DFT results

1. LiCoO2(10-14)/HoN(100) heterostructure, lattice match 2: r2SCAN+rVV10 with HSE06 band edges (remark: 4f levels left out) valence-band offset (LiCoO2 minus HoN) -2.04 eV, conduction-band offset (LiCoO2 minus HoN) 1.39 eV
2. K2SiF6(110)/LaInO3(100) heterostructure: r2SCAN+rVV10 with HSE06 band edges valence-band offset (K2SiF6 minus LaInO3) -4.89 eV, conduction-band offset (K2SiF6 minus LaInO3) 0.964 eV
3. hexagonal MoTe2(0001)/ZrGeO4(112) heterostructure: r2SCAN+rVV10 with HSE06 band edges valence-band offset (MoTe2 minus ZrGeO4) 3.68 eV, conduction-band offset (MoTe2 minus ZrGeO4) -0.929 eV
4. MoO3(100)/BaF2(111) heterostructure: r2SCAN+rVV10 with HSE06 band edges valence-band offset (MoO3 minus BaF2) -0.545 eV, conduction-band offset (MoO3 minus BaF2) -6.18 eV
5. BeSe(100)/SrMnO3(100) heterostructure: r2SCAN+rVV10 with HSE06 band edges valence-band offset (BeSe minus SrMnO3) 0.790 eV, conduction-band offset (BeSe minus SrMnO3) 2.17 eV
6. R-3c AlF3(10-14) on P212121 Ag2GeO3(001): r2SCAN+rVV10 with HSE06 band edges valence-band offset (AlF3 minus Ag2GeO3) -4.66 eV, conduction-band offset (AlF3 minus Ag2GeO3) 4.85 eV
7. Bi2Te3(0001)/MgB7(001) heterostructure: r2SCAN+rVV10 with HSE06 band edges valence-band offset (Bi2Te3 minus MgB7) 0.512 eV, conduction-band offset (Bi2Te3 minus MgB7) -1.38 eV
8. RbH(110)/CuGaS2(110) heterostructure: r2SCAN+rVV10 with HSE06 band edges valence-band offset (RbH minus CuGaS2) -0.589 eV, conduction-band offset (RbH minus CuGaS2) 1.13 eV